Calculated properties

formula; space group; case; theory; remark; result
TiZrMo2Si2; I4mm; -; N12; -; V/N 16 A^3/atom
HfZrO4; Pc; -; DFT-PBEsol; -; formation energy -3.5 eV per atom
Ti2AgCuAl2; P-6m2; -; DFT-PBEsol; -; "elastic tensor component C33 173.2 GPa; elastic tensor component C44 60.12 GPa; directionally averaged bare plasma frequency 3.793 eV; basal-plane Drude plasma energy ħω_p 2.346 eV; intraband plasma energy for polarisation parallel to the c axis 5.671 eV; product of resistivity and electron mean free path, averaged over directions 10.42 10⁻¹⁶ Ω m²"
Pd3CaGe; P4mm; -; DFT-PBEsol; -; "elastic tensor component C33 193.3 GPa; elastic tensor component C44 38.97 GPa; directionally averaged bare plasma frequency 4.482 eV; basal-plane Drude plasma energy ħω_p 4.161 eV; intraband plasma energy for polarisation parallel to the c axis 5.064 eV; product of resistivity and electron mean free path, averaged over directions 19.26 10⁻¹⁶ Ω m²"
Ga2Hg2S3Se; Cm; keeping the In2Ga2S3Se lattice; r²SCAN+rVV10; without LO-TO splitting; highest phonon wavenumber at q = 0 (without LO–TO splitting) 370 1/cm
Mg2CuAs2O8; P-1; -; MACE-MPA-0 (machine-learned potential); -; minimum optical phonon frequency ω_min at the Γ point (imaginary modes negative) 108.9 1/cm
Si4S7O; P1; -; HISS; -; calculated smallest direct gap 4.647 eV
ScLuB2O6; R-3; uniaxially strained by +0.5% along [0001]; WC; -; calculated Eg 4.4 eV
Mo2Zr3TiC3; P3m1; -; optPBE-vdW; -; density of electronic states g(E) within roughly 0.2 eV on either side of the Fermi level 1.065 states/eV per atom
Pd4Zn3Al; I4/mmm; -; DFT-PBEsol; -; formation energy -0.7 eV per atom
AlAu5; P4/mmm; -; DFT (LDA); -; V/N 16 A^3/atom
Sn2AgMgSr; I-4m2; uniaxially strained by -3% along [001]; OFR2; -; "density of electronic states g(E) within roughly 0.2 eV on either side of the Fermi level 0.226 states/eV per atom; uniaxial stress (tension positive) -2.426 GPa"
InCoPtSc; F-43m; -; DFT (LDA); -; net magnetic moment μ 0.2 μB per atom
InAu2BS4; I-4; -; DFT-PBEsol; -; calculated Eg 0.0 eV
In2ZnSiN4; I-42m; -; r²SCAN-L; -; V/N 13 A^3/atom
Sr2ScRuO6; Fm-3m; -; MACE-MPA-0 (machine-learned potential); "not the ground state; without LO-TO splitting"; highest phonon wavenumber at q = 0 (without LO–TO splitting) 779 1/cm
GaAuNi2; P4/mmm; +2.4% biaxial (001) strain at constant perpendicular cell length; DFT-r2SCAN; -; "nearest-neighbor distance averaged over all atoms 2.643 Å; smallest first-neighbour distance of gallium 2.643 Å; distance from Ga to its farthest first-shell neighbor 2.754 Å"
VGaRu2; P4/mmm; -; DFT-r2SCAN; -; V/N 13 A^3/atom
chalcopyrite TlAgSe2; -; -; BEEF-vdW; without LO-TO splitting; highest phonon wavenumber at q = 0 (without LO–TO splitting) 158 1/cm
W2Pt3; I4/mmm; -; DFT-r2SCAN; -; minimum optical phonon frequency ω_min at the Γ point (imaginary modes negative) 60.36 1/cm
RbTaSI4; C2; -; optB88-vdW; without LO-TO splitting; highest phonon wavenumber at q = 0 (without LO–TO splitting) 446 1/cm
TiHf3CN3; P4/mmm; -; DFT-PBEsol; -; V/N 11 A^3/atom
Al3PSb2; P3m1; keeping the Ga3PSb2 lattice; DFT-PBEsol; -; calculated smallest direct gap 0.345 eV
Ga2Rh3Nb; P4/mmm; -; DFT-r2SCAN; -; minimum optical phonon frequency ω_min at the Γ point (imaginary modes negative) 96.34 1/cm